First-principles data

Q: What does DFT (PBEsol) give for the (110) face of Pd₂PtFe₃ (space group P4/mmm) (d_slab = 3.8 Å)?
A: The density of states within about 0.2 eV of the Fermi level is 1.046 states/eV per atom, the spin polarisation near the Fermi level is -72.43 % and the largest spin moment on one atom is 3.240 μB.

Q: What does DFT (PBE) give for a slab cut parallel to the (0001) plane of tantalum digermanide (~9 Å thick)?
A: The density of states within about 0.2 eV of the Fermi level is 0.678 states/eV per atom.

Q: What does AM05 give for the (101) face of RuNi (space group P4/mmm) (d_slab = 10.5 Å)?
A: The density of states within about 0.2 eV of the Fermi level is 1.489 states/eV per atom.

Q: What does DFT-LDA give for the (110) surface of TiRu2Cu (space group P4/mmm) (6.5 Å film)?
A: The density of states within about 0.2 eV of the Fermi level is 1.153 states/eV per atom.

Task: estimate the DFT-LDA result for the (110) face of Al₂CuNi (space group P4/mmm) (d_slab = 6.2 Å).
Answer: density of states within about 0.2 eV of the Fermi level 0.414 states/eV per atom

Q: What does DFT (PBEsol) give for a slab cut parallel to the (111) plane of zirconium (approximately 10 Å thick, with Hf on the outermost Zr sites)?
A: The density of states within about 0.2 eV of the Fermi level is 1.568 states/eV per atom.

Q: What does rVV10 give for an isolated sheet of CdAgSb₃ (space group I4mm) (3-layer stack)?
A: The density of states within about 0.2 eV of the Fermi level is 0.480 states/eV per atom.

Q: What does PBE+D3(BJ) give for an isolated sheet of CuSnO₂ (space group P4mm) (3-layer stack) (remark: doubtful)?
A: The density of states within about 0.2 eV of the Fermi level is 0.383 states/eV per atom.

Task: estimate the DFT (PBEsol) result for CuNi (space group P4/nmm).
Answer: density of states within about 0.2 eV of the Fermi level 1.085 states/eV per atom, mean Fermi velocity 2.639 10⁵ m/s, spin polarisation near the Fermi level -52.79 % and largest spin moment on one atom 0.340 μB

Task: estimate the DFT (PBE) result for the (010) face of NiPtSi₂ (space group Pmc2₁) (d_slab = 17.2 Å).
Answer: density of states within about 0.2 eV of the Fermi level 0.416 states/eV per atom

Task: estimate the DFT (PBE) result for W₂CO (space group P3m1).
Answer: density of states within about 0.2 eV of the Fermi level 0.356 states/eV per atom and mean Fermi velocity 2.930 10⁵ m/s

Task: estimate the revPBE result for the (001) face of platinum(IV) sulfide (space group Pnnm) (d_slab = 9.2 Å).
Answer: density of states within about 0.2 eV of the Fermi level 0.540 states/eV per atom

Task: estimate the optB88-vdW result for the (001) surface of CaAgZn (space group C2/m) (10.6 Å film).
Answer: density of states within about 0.2 eV of the Fermi level 0.573 states/eV per atom

Q: What does DFT (r2SCAN) give for the (001) face of Ni₄ZrAs₂ (space group P4₂/mnm) (d_slab = 5.6 Å)?
A: The density of states within about 0.2 eV of the Fermi level is 0.821 states/eV per atom.

Q: What does DFT (PBE) give for the (111) face of In₃Lu (space group Pm3̄m) (d_slab = 7.8 Å) (remark: doubtful)?
A: The density of states within about 0.2 eV of the Fermi level is 0.569 states/eV per atom.

Q: What does DFT-LDA give for zirconium disilicide (space group Cmcm)?
A: The density of states within about 0.2 eV of the Fermi level is 0.223 states/eV per atom.

Task: estimate the optB88-vdW result for the (110) surface of FeNiS4 (space group P2/m) (8.1 Å film) (remark: doubtful).
Answer: density of states within about 0.2 eV of the Fermi level 0.548 states/eV per atom

Q: What does DFT (PBEsol) give for Al₃Ir (space group P6₃/mmc)?
A: The density of states within about 0.2 eV of the Fermi level is 0.240 states/eV per atom.

Task: estimate the DFT (PBEsol) result for the (101̄0) face of V₂ZrN₃ (space group P3̄m1) (d_slab = 7.8 Å).
Answer: density of states within about 0.2 eV of the Fermi level 0.557 states/eV per atom

Q: What does WC give for elemental mercury (space group Im3̄m)?
A: The density of states within about 0.2 eV of the Fermi level is 0.194 states/eV per atom and the mean Fermi velocity is 9.287 10⁵ m/s.

Task: estimate the rev-vdW-DF2 result for an isolated sheet of ordered FeS₀.₅Se₀.₅ (space group P4mm) (1-layer slab).
Answer: density of states within about 0.2 eV of the Fermi level 0.611 states/eV per atom

Q: What does rev-vdW-DF2 give for the (111) face of face-centered cubic elemental silver (d_slab = 4.7 Å) (remark: doubtful)?
A: The density of states within about 0.2 eV of the Fermi level is 0.297 states/eV per atom.

Task: estimate the DFT (PBE) result for the (001) face of Cu₅Ni (space group P2/m) (d_slab = 12.5 Å).
Answer: density of states within about 0.2 eV of the Fermi level 0.489 states/eV per atom

Q: What does rev-vdW-DF2 give for an isolated sheet of WNbSe₄ (space group Cm) (1-layer slab)?
A: The density of states within about 0.2 eV of the Fermi level is 0.604 states/eV per atom.